Relaxed structures from a DFT study of Co(acac)2 adsorbed on Si-terminated CoSi2(111) precovered with 6.1 Co per nm²

They can include metastable forms and reference structures, such as a clean host or a free molecule. Learned potentials proposed many of the starting structures, and made any amorphous part.

A slab (Co57Si96), relaxed in rev-vdW-DF2 with the first 72 atoms held:
153
Lattice="13.1029 0 0 -6.5515 11.3475 0 0 0 27.5" pbc="T T F"
Si 4.368 0 6
Si 10.919 0 6
Si 1.092 1.891 6
Si 7.643 1.891 6
Si -2.184 3.783 6
Si 4.368 3.783 6
Si 1.092 5.674 6
Si 7.643 5.674 6
Si -2.184 7.565 6
Si 4.368 7.565 6
Si -5.46 9.456 6
Si 1.092 9.456 6
Co 2.184 0 6.772
Co 8.735 0 6.772
Co -1.092 1.891 6.772
Co 5.46 1.891 6.772
Co 2.184 3.783 6.772
Co 8.735 3.783 6.772
Co -1.092 5.674 6.772
Co 5.459 5.674 6.772
Co -4.368 7.565 6.772
Co 2.184 7.565 6.772
Co -1.092 9.456 6.772
Co 5.459 9.456 6.772
Si 0 0 7.544
Si 6.551 0 7.544
Si 3.276 1.891 7.544
Si 9.827 1.891 7.544
Si 0 3.783 7.544
Si 6.551 3.783 7.544
Si -3.276 5.674 7.544
Si 3.276 5.674 7.544
Si 0 7.565 7.544
Si 6.551 7.565 7.544
Si -3.276 9.456 7.544
Si 3.276 9.456 7.544
Si 2.184 0 9.088
Si 8.735 0 9.088
Si -1.092 1.891 9.088
Si 5.46 1.891 9.088
Si 2.184 3.783 9.088
Si 8.735 3.783 9.088
Si -1.092 5.674 9.088
Si 5.459 5.674 9.088
Si -4.368 7.565 9.088
Si 2.184 7.565 9.088
Si -1.092 9.456 9.088
Si 5.459 9.456 9.088
Co 0 0 9.861
Co 6.551 0 9.861
Co 3.276 1.891 9.861
Co 9.827 1.891 9.861
Co 0 3.783 9.861
Co 6.551 3.783 9.861
Co -3.276 5.674 9.861
Co 3.276 5.674 9.861
Co 0 7.565 9.861
Co 6.551 7.565 9.861
Co -3.276 9.456 9.861
Co 3.276 9.456 9.861
Si 4.368 0 10.633
Si 10.919 0 10.633
Si 1.092 1.891 10.633
Si 7.643 1.891 10.633
Si -2.184 3.783 10.633
Si 4.368 3.783 10.633
Si 1.092 5.674 10.633
Si 7.643 5.674 10.633
Si -2.184 7.565 10.633
Si 4.368 7.565 10.633
Si -5.46 9.456 10.633
Si 1.092 9.456 10.633
Si 3.271 1.869 12.18
Si 9.824 1.885 12.179
Si -0.018 3.768 12.18
Si 6.543 3.767 12.168
Si 3.272 5.668 12.179
Si 9.823 5.651 12.18
Si -0.009 7.55 12.168
Si 6.534 7.55 12.18
Si -3.279 9.45 12.179
Si 3.271 9.434 12.18
Si -0.018 11.332 12.18
Si 6.543 11.332 12.168
Co 1.078 1.868 12.941
Co 7.631 1.89 12.94
Co 4.372 3.771 12.94
Co 1.079 5.672 12.94
Co 7.63 5.65 12.941
Co -2.179 7.553 12.94
Co 1.078 9.433 12.941
Co 7.631 9.455 12.94
Co 4.372 11.336 12.94
Co 10.912 3.771 12.977
Co 4.361 7.553 12.977
Co -2.191 11.336 12.977
Si 2.178 3.773 13.716
Si 8.73 7.556 13.716
Si 2.178 11.338 13.716
Si 5.448 1.871 13.766
Si 11.999 1.894 13.768
Si 8.743 3.773 13.768
Si -1.104 5.654 13.766
Si 5.447 5.676 13.768
Si 2.192 7.556 13.768
Si 5.448 9.436 13.766
Si -1.104 9.459 13.768
Si -4.359 11.338 13.768
Si 1.096 1.899 15.174
Si 7.646 1.854 15.172
Si 4.334 3.767 15.172
Si 1.095 5.637 15.172
Si 7.647 5.681 15.174
Si -2.218 7.549 15.172
Si 7.646 9.419 15.172
Si 1.096 9.463 15.174
Si 4.334 11.332 15.172
Si 10.911 3.768 15.294
Si 4.359 7.551 15.294
Si -2.192 11.333 15.294
Co 2.174 3.766 16.018
Co 8.726 7.549 16.018
Co 2.174 11.331 16.018
Co 5.453 1.881 16.11
Co 12.004 1.869 16.113
Co 8.72 3.766 16.113
Co -1.098 5.663 16.11
Co 5.452 5.652 16.113
Co 2.168 7.548 16.113
Co -1.099 9.434 16.113
Co 5.453 9.445 16.11
Co -4.383 11.331 16.113
Si 3.29 1.835 16.85
Si -0.057 3.767 16.85
Si 9.842 5.617 16.85
Si 6.495 7.549 16.85
Si 3.29 9.399 16.85
Si -0.057 11.332 16.85
Si 9.843 1.919 16.855
Si 3.292 5.702 16.855
Si -3.26 9.484 16.855
Si 6.542 3.766 17.189
Si -0.009 7.549 17.189
Si 6.542 11.331 17.189
Co 7.656 1.842 17.401
Co 1.103 1.91 17.403
Co 4.319 3.769 17.401
Co 1.104 5.625 17.401
Co 7.654 5.693 17.403
Co -2.233 7.551 17.401
Co 7.656 9.407 17.401
Co 1.103 9.476 17.403
Co 4.318 11.334 17.401

A slab (Co57Si96), relaxed in rev-vdW-DF2 with the first 72 atoms held:
153
Lattice="13.1029 0 0 -6.5515 11.3475 0 0 0 27.5" pbc="T T F"
Si 4.368 0 6
Si 10.919 0 6
Si 1.092 1.891 6
Si 7.643 1.891 6
Si -2.184 3.783 6
Si 4.368 3.783 6
Si 1.092 5.674 6
Si 7.643 5.674 6
Si -2.184 7.565 6
Si 4.368 7.565 6
Si -5.46 9.456 6
Si 1.092 9.456 6
Co 2.184 0 6.772
Co 8.735 0 6.772
Co -1.092 1.891 6.772
Co 5.46 1.891 6.772
Co 2.184 3.783 6.772
Co 8.735 3.783 6.772
Co -1.092 5.674 6.772
Co 5.459 5.674 6.772
Co -4.368 7.565 6.772
Co 2.184 7.565 6.772
Co -1.092 9.456 6.772
Co 5.459 9.456 6.772
Si 0 0 7.544
Si 6.551 0 7.544
Si 3.276 1.891 7.544
Si 9.827 1.891 7.544
Si 0 3.783 7.544
Si 6.551 3.783 7.544
Si -3.276 5.674 7.544
Si 3.276 5.674 7.544
Si 0 7.565 7.544
Si 6.551 7.565 7.544
Si -3.276 9.456 7.544
Si 3.276 9.456 7.544
Si 2.184 0 9.088
Si 8.735 0 9.088
Si -1.092 1.891 9.088
Si 5.46 1.891 9.088
Si 2.184 3.783 9.088
Si 8.735 3.783 9.088
Si -1.092 5.674 9.088
Si 5.459 5.674 9.088
Si -4.368 7.565 9.088
Si 2.184 7.565 9.088
Si -1.092 9.456 9.088
Si 5.459 9.456 9.088
Co 0 0 9.861
Co 6.551 0 9.861
Co 3.276 1.891 9.861
Co 9.827 1.891 9.861
Co 0 3.783 9.861
Co 6.551 3.783 9.861
Co -3.276 5.674 9.861
Co 3.276 5.674 9.861
Co 0 7.565 9.861
Co 6.551 7.565 9.861
Co -3.276 9.456 9.861
Co 3.276 9.456 9.861
Si 4.368 0 10.633
Si 10.919 0 10.633
Si 1.092 1.891 10.633
Si 7.643 1.891 10.633
Si -2.184 3.783 10.633
Si 4.368 3.783 10.633
Si 1.092 5.674 10.633
Si 7.643 5.674 10.633
Si -2.184 7.565 10.633
Si 4.368 7.565 10.633
Si -5.46 9.456 10.633
Si 1.092 9.456 10.633
Si 3.262 1.877 12.179
Si 9.819 1.876 12.172
Si -0.001 3.765 12.181
Si 6.547 3.769 12.175
Si 3.268 5.661 12.174
Si 9.818 5.655 12.175
Si 6.546 7.549 12.181
Si -0.004 7.556 12.179
Si -3.29 9.439 12.174
Si 3.26 9.445 12.178
Si -0.004 11.329 12.178
Si 6.549 11.336 12.184
Co 7.645 1.878 12.949
Co 4.356 3.775 12.941
Co 10.913 3.762 12.947
Co 1.095 5.665 12.947
Co -2.196 7.557 12.939
Co 4.354 7.556 12.943
Co -2.197 11.328 12.936
Co 4.355 11.34 12.94
Co 1.089 1.881 12.963
Co 7.642 5.661 12.956
Co 1.089 9.445 12.965
Co 7.642 9.443 12.952
Si 5.458 1.888 13.732
Si -1.098 5.664 13.734
Si 5.455 5.663 13.747
Si 5.47 9.447 13.739
Si -1.081 1.885 13.76
Si 2.176 3.765 13.763
Si 8.733 3.773 13.765
Si 2.172 7.57 13.769
Si 8.723 7.563 13.764
Si -1.08 9.445 13.753
Si -4.386 11.338 13.757
Si 2.168 11.331 13.768
Si 4.404 0.009 15.159
Si 7.626 1.899 15.194
Si 4.382 3.764 15.183
Si 10.9 3.788 15.189
Si 7.616 5.63 15.203
Si 1.047 5.66 15.182
Si -2.178 7.539 15.172
Si 4.372 7.526 15.177
Si 4.368 11.322 15.168
Si 1.083 1.889 15.276
Si 1.094 9.442 15.28
Si 7.641 9.429 15.261
Co 5.451 1.88 16.046
Co 5.475 9.425 16.047
Co 12.007 1.872 16.089
Co 2.173 3.766 16.102
Co 8.741 3.757 16.11
Co 5.423 5.648 16.079
Co -1.125 5.668 16.051
Co 2.173 7.554 16.112
Co 8.732 7.565 16.1
Co -1.078 9.446 16.078
Co -4.387 11.327 16.083
Co 2.181 11.322 16.108
Si 0.024 3.727 16.844
Si -6.518 11.321 16.761
Si 3.195 1.858 16.892
Si 0.012 7.596 16.866
Si 6.571 7.6 16.859
Si 3.212 9.444 16.897
Si 0.008 11.288 16.864
Si 6.543 3.77 16.959
Si 9.828 5.664 17.045
Si -3.374 9.456 16.953
Si 9.83 1.856 17.119
Si 3.269 5.669 17.115
Co 7.614 1.842 17.427
Co 4.335 3.726 17.42
Co -2.141 3.761 17.424
Co 1.057 5.662 17.406
Co 7.626 5.699 17.428
Co -2.185 7.601 17.399
Co 4.38 7.6 17.405
Co -2.206 11.322 17.373
Co 4.412 11.29 17.387

A slab (Co57Si96), relaxed in rev-vdW-DF2 with the first 72 atoms held:
153
Lattice="13.1029 0 0 -6.5515 11.3475 0 0 0 27.5" pbc="T T F"
Si 4.368 0 6
Si 10.919 0 6
Si 1.092 1.891 6
Si 7.643 1.891 6
Si -2.184 3.783 6
Si 4.368 3.783 6
Si 1.092 5.674 6
Si 7.643 5.674 6
Si -2.184 7.565 6
Si 4.368 7.565 6
Si -5.46 9.456 6
Si 1.092 9.456 6
Co 2.184 0 6.772
Co 8.735 0 6.772
Co -1.092 1.891 6.772
Co 5.46 1.891 6.772
Co 2.184 3.783 6.772
Co 8.735 3.783 6.772
Co -1.092 5.674 6.772
Co 5.459 5.674 6.772
Co -4.368 7.565 6.772
Co 2.184 7.565 6.772
Co -1.092 9.456 6.772
Co 5.459 9.456 6.772
Si 0 0 7.544
Si 6.551 0 7.544
Si 3.276 1.891 7.544
Si 9.827 1.891 7.544
Si 0 3.783 7.544
Si 6.551 3.783 7.544
Si -3.276 5.674 7.544
Si 3.276 5.674 7.544
Si 0 7.565 7.544
Si 6.551 7.565 7.544
Si -3.276 9.456 7.544
Si 3.276 9.456 7.544
Si 2.184 0 9.088
Si 8.735 0 9.088
Si -1.092 1.891 9.088
Si 5.46 1.891 9.088
Si 2.184 3.783 9.088
Si 8.735 3.783 9.088
Si -1.092 5.674 9.088
Si 5.459 5.674 9.088
Si -4.368 7.565 9.088
Si 2.184 7.565 9.088
Si -1.092 9.456 9.088
Si 5.459 9.456 9.088
Co 0 0 9.861
Co 6.551 0 9.861
Co 3.276 1.891 9.861
Co 9.827 1.891 9.861
Co 0 3.783 9.861
Co 6.551 3.783 9.861
Co -3.276 5.674 9.861
Co 3.276 5.674 9.861
Co 0 7.565 9.861
Co 6.551 7.565 9.861
Co -3.276 9.456 9.861
Co 3.276 9.456 9.861
Si 4.368 0 10.633
Si 10.919 0 10.633
Si 1.092 1.891 10.633
Si 7.643 1.891 10.633
Si -2.184 3.783 10.633
Si 4.368 3.783 10.633
Si 1.092 5.674 10.633
Si 7.643 5.674 10.633
Si -2.184 7.565 10.633
Si 4.368 7.565 10.633
Si -5.46 9.456 10.633
Si 1.092 9.456 10.633
Si 3.267 1.883 12.174
Si 9.812 1.871 12.178
Si -0.006 3.772 12.174
Si 6.55 3.764 12.187
Si 3.267 5.66 12.175
Si 9.814 5.659 12.177
Si -0.005 7.55 12.174
Si 6.551 7.554 12.185
Si -3.291 9.447 12.18
Si 3.268 9.436 12.172
Si -0.005 11.335 12.18
Si 6.546 11.332 12.179
Co 1.092 1.882 12.947
Co 4.359 3.772 12.946
Co 10.905 3.772 12.936
Co -2.197 7.552 12.936
Co 4.36 7.553 12.947
Co 1.094 9.444 12.948
Co -2.196 11.346 12.941
Co 4.355 11.325 12.943
Co 7.639 1.874 12.962
Co 1.091 5.664 12.956
Co 7.643 5.661 12.95
Co 7.638 9.45 12.961
Si 12.009 1.883 13.732
Si -1.09 5.666 13.744
Si 5.471 5.664 13.747
Si -1.095 9.448 13.73
Si 5.468 1.882 13.756
Si 2.176 3.779 13.765
Si 8.719 3.77 13.753
Si 2.177 7.554 13.767
Si 8.719 7.559 13.751
Si 5.469 9.447 13.76
Si -4.38 11.335 13.763
Si 2.171 11.344 13.768
Si 10.928 0.021 15.175
Si 1.075 1.902 15.192
Si -2.144 3.777 15.166
Si 4.34 3.76 15.182
Si 1.093 5.66 15.214
Si -2.143 7.543 15.167
Si 4.34 7.551 15.182
Si 1.072 9.416 15.193
Si -2.176 11.297 15.175
Si 7.63 1.858 15.275
Si 7.627 5.658 15.256
Si 7.633 9.46 15.272
Co 12.003 1.896 16.047
Co -1.1 9.42 16.045
Co 5.449 1.853 16.085
Co 2.191 3.758 16.107
Co 8.708 3.764 16.078
Co -1.1 5.658 16.069
Co 5.459 5.654 16.059
Co 8.708 7.548 16.076
Co 2.193 7.561 16.11
Co 5.452 9.458 16.088
Co -4.369 11.327 16.102
Co 2.184 11.335 16.108
Si 6.566 0.024 16.847
Si 6.587 3.758 16.755
Si 6.589 7.551 16.756
Si 6.568 11.294 16.845
Si 9.751 1.884 16.895
Si 9.707 5.659 16.942
Si -3.355 9.432 16.888
Si -0.023 3.765 16.974
Si 3.278 5.659 17.034
Si -0.024 7.554 16.971
Si 3.281 1.877 17.114
Si 3.281 9.438 17.128
Co 10.926 0.017 17.4
Co 1.066 1.845 17.427
Co 4.442 3.776 17.408
Co 10.855 3.776 17.384
Co -2.25 7.545 17.386
Co 4.445 7.542 17.407
Co 1.065 9.475 17.429
Co -2.179 11.298 17.401
Co 1.075 5.66 17.453

A slab (Co57Si96), relaxed in rev-vdW-DF2 with the first 72 atoms held:
153
Lattice="13.1029 0 0 -6.5515 11.3475 0 0 0 27.5" pbc="T T F"
Si 4.368 0 6
Si 10.919 0 6
Si 1.092 1.891 6
Si 7.643 1.891 6
Si -2.184 3.783 6
Si 4.368 3.783 6
Si 1.092 5.674 6
Si 7.643 5.674 6
Si -2.184 7.565 6
Si 4.368 7.565 6
Si -5.46 9.456 6
Si 1.092 9.456 6
Co 2.184 0 6.772
Co 8.735 0 6.772
Co -1.092 1.891 6.772
Co 5.46 1.891 6.772
Co 2.184 3.783 6.772
Co 8.735 3.783 6.772
Co -1.092 5.674 6.772
Co 5.459 5.674 6.772
Co -4.368 7.565 6.772
Co 2.184 7.565 6.772
Co -1.092 9.456 6.772
Co 5.459 9.456 6.772
Si 0 0 7.544
Si 6.551 0 7.544
Si 3.276 1.891 7.544
Si 9.827 1.891 7.544
Si 0 3.783 7.544
Si 6.551 3.783 7.544
Si -3.276 5.674 7.544
Si 3.276 5.674 7.544
Si 0 7.565 7.544
Si 6.551 7.565 7.544
Si -3.276 9.456 7.544
Si 3.276 9.456 7.544
Si 2.184 0 9.088
Si 8.735 0 9.088
Si -1.092 1.891 9.088
Si 5.46 1.891 9.088
Si 2.184 3.783 9.088
Si 8.735 3.783 9.088
Si -1.092 5.674 9.088
Si 5.459 5.674 9.088
Si -4.368 7.565 9.088
Si 2.184 7.565 9.088
Si -1.092 9.456 9.088
Si 5.459 9.456 9.088
Co 0 0 9.861
Co 6.551 0 9.861
Co 3.276 1.891 9.861
Co 9.827 1.891 9.861
Co 0 3.783 9.861
Co 6.551 3.783 9.861
Co -3.276 5.674 9.861
Co 3.276 5.674 9.861
Co 0 7.565 9.861
Co 6.551 7.565 9.861
Co -3.276 9.456 9.861
Co 3.276 9.456 9.861
Si 4.368 0 10.633
Si 10.919 0 10.633
Si 1.092 1.891 10.633
Si 7.643 1.891 10.633
Si -2.184 3.783 10.633
Si 4.368 3.783 10.633
Si 1.092 5.674 10.633
Si 7.643 5.674 10.633
Si -2.184 7.565 10.633
Si 4.368 7.565 10.633
Si -5.46 9.456 10.633
Si 1.092 9.456 10.633
Si 3.27 1.88 12.178
Si 9.819 1.877 12.179
Si -0.014 3.77 12.177
Si 6.538 3.767 12.178
Si 3.268 5.659 12.18
Si 9.823 5.656 12.177
Si -0.009 7.549 12.175
Si 6.545 7.554 12.178
Si -3.285 9.442 12.18
Si 3.269 9.442 12.175
Si -0.009 11.335 12.175
Si 6.545 11.328 12.178
Co 1.084 1.88 12.937
Co 7.632 1.881 12.948
Co 1.08 5.661 12.948
Co 7.637 5.661 12.937
Co -2.189 7.548 12.948
Co 4.365 7.557 12.947
Co 1.085 9.445 12.946
Co -2.189 11.341 12.947
Co 4.365 11.333 12.948
Co 4.361 3.77 12.955
Co 10.913 3.772 12.955
Co 7.636 9.444 12.955
Si 5.447 1.896 13.768
Si 11.997 1.895 13.754
Si 2.193 3.776 13.754
Si 8.745 3.772 13.755
Si -1.104 5.653 13.769
Si 5.445 5.654 13.752
Si 2.177 7.562 13.752
Si 8.725 7.57 13.754
Si -1.091 9.449 13.752
Si 5.47 9.448 13.768
Si -4.378 11.325 13.751
Si 2.176 11.335 13.752
Si 1.084 1.876 15.165
Si 7.651 1.855 15.185
Si 1.101 5.679 15.184
Si 7.635 5.659 15.165
Si 4.333 7.546 15.185
Si -2.184 7.575 15.184
Si 1.084 9.442 15.198
Si -2.183 11.308 15.185
Si 4.333 11.336 15.185
Si 4.363 3.762 15.267
Si 10.914 3.774 15.264
Si 7.628 9.442 15.266
Co 5.442 1.889 16.107
Co 11.997 1.904 16.077
Co 2.2 3.756 16.077
Co 8.753 3.776 16.078
Co -1.109 5.644 16.108
Co 5.446 5.63 16.076
Co 2.17 7.558 16.082
Co 8.704 7.566 16.076
Co -1.091 9.441 16.082
Co 5.466 9.44 16.107
Co -4.399 11.314 16.075
Co 2.17 11.324 16.084
Si 3.289 1.932 16.914
Si 9.846 1.924 16.876
Si -0.066 3.76 16.914
Si 6.483 3.776 16.91
Si 3.294 5.614 16.866
Si 9.841 5.605 16.913
Si 6.58 7.597 16.914
Si -3.337 9.442 16.866
Si 6.58 11.285 16.91
Si 6.533 0.002 17.036
Si -0.018 7.534 17.041
Si 3.287 9.441 17.036
Co 4.313 0.001 17.406
Co 10.947 0.02 17.406
Co 1.083 1.876 17.386
Co 7.646 1.925 17.406
Co 1.097 5.614 17.406
Co 7.635 5.659 17.386
Co -2.239 7.539 17.406
Co 4.396 7.518 17.407
Co 1.085 9.444 17.444

A slab (C10Co58H14O4Si96, net moment 1.8 μB), relaxed in rev-vdW-DF2 with the first 72 atoms held:
182
Lattice="13.1029 0 0 -6.5515 11.3475 0 0 0 30" pbc="T T F"
Si 4.368 0 6
Si 10.919 0 6
Si 1.092 1.891 6
Si 7.643 1.891 6
Si -2.184 3.783 6
Si 4.368 3.783 6
Si 1.092 5.674 6
Si 7.643 5.674 6
Si -2.184 7.565 6
Si 4.368 7.565 6
Si -5.46 9.456 6
Si 1.092 9.456 6
Co 2.184 0 6.772
Co 8.735 0 6.772
Co -1.092 1.891 6.772
Co 5.46 1.891 6.772
Co 2.184 3.783 6.772
Co 8.735 3.783 6.772
Co -1.092 5.674 6.772
Co 5.459 5.674 6.772
Co -4.368 7.565 6.772
Co 2.184 7.565 6.772
Co -1.092 9.456 6.772
Co 5.459 9.456 6.772
Si 0 0 7.544
Si 6.551 0 7.544
Si 3.276 1.891 7.544
Si 9.827 1.891 7.544
Si 0 3.783 7.544
Si 6.551 3.783 7.544
Si -3.276 5.674 7.544
Si 3.276 5.674 7.544
Si 0 7.565 7.544
Si 6.551 7.565 7.544
Si -3.276 9.456 7.544
Si 3.276 9.456 7.544
Si 2.184 0 9.088
Si 8.735 0 9.088
Si -1.092 1.891 9.088
Si 5.46 1.891 9.088
Si 2.184 3.783 9.088
Si 8.735 3.783 9.088
Si -1.092 5.674 9.088
Si 5.459 5.674 9.088
Si -4.368 7.565 9.088
Si 2.184 7.565 9.088
Si -1.092 9.456 9.088
Si 5.459 9.456 9.088
Co 0 0 9.861
Co 6.551 0 9.861
Co 3.276 1.891 9.861
Co 9.827 1.891 9.861
Co 0 3.783 9.861
Co 6.551 3.783 9.861
Co -3.276 5.674 9.861
Co 3.276 5.674 9.861
Co 0 7.565 9.861
Co 6.551 7.565 9.861
Co -3.276 9.456 9.861
Co 3.276 9.456 9.861
Si 4.368 0 10.633
Si 10.919 0 10.633
Si 1.092 1.891 10.633
Si 7.643 1.891 10.633
Si -2.184 3.783 10.633
Si 4.368 3.783 10.633
Si 1.092 5.674 10.633
Si 7.643 5.674 10.633
Si -2.184 7.565 10.633
Si 4.368 7.565 10.633
Si -5.46 9.456 10.633
Si 1.092 9.456 10.633
Si 3.273 1.869 12.18
Si 9.821 1.885 12.182
Si -0.017 3.767 12.179
Si 6.541 3.771 12.168
Si 3.274 5.666 12.179
Si 9.822 5.651 12.18
Si -0.01 7.547 12.168
Si 6.536 7.55 12.177
Si -3.278 9.449 12.179
Si 3.271 9.429 12.184
Si -0.021 11.332 12.178
Si 6.541 11.332 12.168
Co 1.082 1.869 12.937
Co 7.625 1.893 12.932
Co 4.371 3.771 12.946
Co 1.08 5.667 12.941
Co 7.63 5.655 12.94
Co -2.182 7.55 12.943
Co 1.075 9.429 12.935
Co 7.634 9.453 12.939
Co 4.368 11.332 12.941
Co 10.913 3.774 12.978
Co 4.365 7.549 12.979
Co -2.195 11.335 12.978
Si 2.179 3.773 13.722
Si 8.73 7.554 13.721
Si 2.167 11.339 13.693
Si 5.452 1.867 13.766
Si 11.998 1.888 13.752
Si 8.738 3.768 13.762
Si -1.101 5.654 13.767
Si 5.45 5.675 13.772
Si 2.191 7.558 13.762
Si 5.449 9.44 13.756
Si -1.101 9.46 13.763
Si -4.358 11.338 13.765
Si 1.099 1.899 15.164
Si 7.626 1.869 15.187
Si 4.341 3.766 15.18
Si 1.1 5.641 15.173
Si 7.65 5.674 15.172
Si -2.211 7.546 15.176
Si 1.076 9.441 15.186
Si 7.651 9.415 15.165
Si 4.342 11.325 15.198
Si 10.921 3.769 15.29
Si 4.368 7.551 15.295
Si -2.186 11.332 15.298
Co 2.179 3.764 16.029
Co 8.729 7.544 16.028
Co 2.146 11.332 15.972
Co 12.007 1.832 16.086
Co 5.483 1.875 16.111
Co 8.718 3.745 16.102
Co -1.102 5.647 16.117
Co 5.449 5.666 16.118
Co 2.167 7.563 16.103
Co -1.08 9.43 16.102
Co 5.453 9.485 16.099
Co -4.376 11.33 16.106
Si 9.833 1.875 16.683
Si 3.284 9.454 16.697
Si 3.301 1.837 16.84
Si -3.251 9.476 16.835
Si -0.049 3.749 16.853
Si 9.838 5.602 16.869
Si 3.286 5.704 16.871
Si 6.5 7.565 16.868
Si -0.107 11.325 16.953
Si 6.557 3.744 17.173
Si 0.004 7.574 17.188
Si 6.46 11.33 17.272
Co 1.096 1.874 17.378
Co 4.337 3.776 17.411
Co 1.091 5.634 17.392
Co 7.644 5.681 17.392
Co -2.219 7.536 17.4
Co -5.451 9.44 17.379
Co 7.685 1.804 17.538
Co 1.129 9.51 17.511
Co 10.769 0.025 17.608
O 8.533 1.255 19.204
H 10.348 3.15 19.214
C 9.893 1.035 19.288
H 3.421 7.796 19.265
O 1.814 9.824 19.373
Co 0.612 11.307 19.364
H 4.464 3.408 19.512
C 3.108 9.885 19.614
C 3.848 11.085 19.636
H 11.7 2.124 19.767
C 10.611 2.259 19.806
H -2.412 8.214 19.794
O 6.111 1.411 19.863
O -0.64 10.045 19.89
C 3.735 8.576 19.978
H 4.831 8.641 19.986
C 4.081 0.197 20.115
C 4.843 1.372 20.081
C -1.884 10.269 20.116
H 4.839 11.037 20.093
H 3.006 0.276 20.277
C 4.217 2.71 20.35
H -3.77 9.234 20.384
H 3.129 2.652 20.463
C -2.691 9.049 20.464
H 10.296 2.446 20.848
H 3.376 8.265 20.974
H 4.668 3.162 21.247
H -2.452 8.732 21.492

A slab (C10Co58H14O4Si96, net moment 1 μB), relaxed in rev-vdW-DF2 with the first 72 atoms held:
182
Lattice="13.1029 0 0 -6.5515 11.3475 0 0 0 30" pbc="T T F"
Si 4.368 0 6
Si 10.919 0 6
Si 1.092 1.891 6
Si 7.643 1.891 6
Si -2.184 3.783 6
Si 4.368 3.783 6
Si 1.092 5.674 6
Si 7.643 5.674 6
Si -2.184 7.565 6
Si 4.368 7.565 6
Si -5.46 9.456 6
Si 1.092 9.456 6
Co 2.184 0 6.772
Co 8.735 0 6.772
Co -1.092 1.891 6.772
Co 5.46 1.891 6.772
Co 2.184 3.783 6.772
Co 8.735 3.783 6.772
Co -1.092 5.674 6.772
Co 5.459 5.674 6.772
Co -4.368 7.565 6.772
Co 2.184 7.565 6.772
Co -1.092 9.456 6.772
Co 5.459 9.456 6.772
Si 0 0 7.544
Si 6.551 0 7.544
Si 3.276 1.891 7.544
Si 9.827 1.891 7.544
Si 0 3.783 7.544
Si 6.551 3.783 7.544
Si -3.276 5.674 7.544
Si 3.276 5.674 7.544
Si 0 7.565 7.544
Si 6.551 7.565 7.544
Si -3.276 9.456 7.544
Si 3.276 9.456 7.544
Si 2.184 0 9.088
Si 8.735 0 9.088
Si -1.092 1.891 9.088
Si 5.46 1.891 9.088
Si 2.184 3.783 9.088
Si 8.735 3.783 9.088
Si -1.092 5.674 9.088
Si 5.459 5.674 9.088
Si -4.368 7.565 9.088
Si 2.184 7.565 9.088
Si -1.092 9.456 9.088
Si 5.459 9.456 9.088
Co 0 0 9.861
Co 6.551 0 9.861
Co 3.276 1.891 9.861
Co 9.827 1.891 9.861
Co 0 3.783 9.861
Co 6.551 3.783 9.861
Co -3.276 5.674 9.861
Co 3.276 5.674 9.861
Co 0 7.565 9.861
Co 6.551 7.565 9.861
Co -3.276 9.456 9.861
Co 3.276 9.456 9.861
Si 4.368 0 10.633
Si 10.919 0 10.633
Si 1.092 1.891 10.633
Si 7.643 1.891 10.633
Si -2.184 3.783 10.633
Si 4.368 3.783 10.633
Si 1.092 5.674 10.633
Si 7.643 5.674 10.633
Si -2.184 7.565 10.633
Si 4.368 7.565 10.633
Si -5.46 9.456 10.633
Si 1.092 9.456 10.633
Si 3.274 1.871 12.178
Si 9.816 1.874 12.183
Si -0.021 3.764 12.178
Si 6.547 3.758 12.173
Si 3.279 5.663 12.183
Si 9.816 5.651 12.178
Si 6.542 7.55 12.178
Si -0.008 7.552 12.175
Si 3.276 9.435 12.182
Si -3.289 9.455 12.179
Si -0.021 11.336 12.182
Si 6.538 11.334 12.171
Co 1.086 1.868 12.932
Co 4.378 3.764 12.947
Co 7.629 5.648 12.941
Co 1.082 5.665 12.933
Co -2.19 7.558 12.926
Co 1.08 9.445 12.933
Co 7.624 9.458 12.945
Co 7.633 1.877 12.957
Co 10.899 3.765 12.96
Co 4.376 7.55 12.967
Co -2.196 11.34 12.972
Co 4.371 11.337 12.955
Si 2.177 3.779 13.717
Si -1.106 5.65 13.73
Si 2.196 7.563 13.729
Si 8.724 7.556 13.712
Si 2.185 11.322 13.744
Si 5.451 1.864 13.776
Si 11.999 1.894 13.755
Si 8.736 3.769 13.768
Si 5.449 5.676 13.771
Si 5.44 9.438 13.777
Si -1.1 9.462 13.751
Si -4.359 11.338 13.772
Si 7.658 1.813 15.195
Si 1.102 1.899 15.156
Si 4.334 3.763 15.18
Si 1.089 5.658 15.184
Si 7.641 5.68 15.177
Si -2.222 7.551 15.155
Si 7.627 9.421 15.178
Si 1.092 9.458 15.198
Si 4.337 11.32 15.212
Si 10.895 3.755 15.274
Si 4.369 7.563 15.295
Si -2.187 11.341 15.291
Co 2.159 3.792 16.021
Co -1.108 5.633 16.047
Co 2.182 7.574 16.03
Co 8.727 7.551 16.007
Co 5.457 1.873 16.116
Co 12.009 1.887 16.076
Co 8.704 3.756 16.109
Co 5.458 5.651 16.111
Co -1.096 9.449 16.078
Co 5.423 9.449 16.126
Co -4.366 11.33 16.117
Co 2.189 11.271 16.068
Si 9.831 1.884 16.789
Si 9.85 5.601 16.849
Si 3.26 5.698 16.771
Si -0.027 7.51 16.795
Si 3.284 1.849 16.86
Si -0.06 3.802 16.9
Si 6.477 7.556 16.884
Si -3.235 9.494 16.901
Si -0.029 11.299 16.887
Si 6.551 11.327 17.074
Si 6.545 3.78 17.242
Si 3.32 9.352 17.165
Co 7.634 1.849 17.423
Co 1.082 1.923 17.363
Co 4.327 3.773 17.407
Co 7.667 5.705 17.405
Co -2.231 7.543 17.386
Co -5.426 9.402 17.392
Co 10.915 0.03 17.522
Co 1.096 5.673 17.534
Co 1.074 9.373 17.535
H -1.59 7.912 19.264
H 7.771 1.594 19.404
H 4.248 4.612 19.424
O 0.935 8.41 19.477
Co 2.769 8.817 19.493
C 10.837 0.219 19.648
C 1.181 6.017 19.63
O 3.351 7.05 19.615
C 0.422 7.214 19.627
C 2.614 6.003 19.682
C 9.417 0.245 19.81
H 11.358 1.168 19.802
O 2.136 10.547 19.833
H 9.319 2.422 19.886
H 2.686 3.846 19.933
H -1.475 6.198 19.886
C -1.041 7.203 19.943
H 7.071 9.699 19.867
C 5.033 10.379 19.94
C 8.692 1.538 20.046
C 3.328 4.728 20.044
H 0.666 5.114 19.967
O 4.533 9.206 19.953
H 0.351 0.113 20.179
C 6.469 10.473 20.377
H -1.202 7.621 20.951
H 8.295 1.549 21.075
H 3.683 4.799 21.086
H 6.521 10.262 21.459
